First-principles data

compound & symmetry & case & theory & remark & density of electronic states g(E) within roughly 0.4 eV on either side of the Fermi level [states/eV per atom] \\
\hline
Ti5Nb5Mo2 & C2/m, no. 12 & vanadium-for-niobium substitution (next to 2 Mo, 4 Nb and 8 Ti), doped with 6.67% vanadium & r2SCAN meta-GGA & - & 1.351 \\
Ni4AgIn & F-43m, no. 216 & Au_Ni center, 1 in every 16 substituted & BEEF-vdW & not the ground state; doubtful & 0.992 \\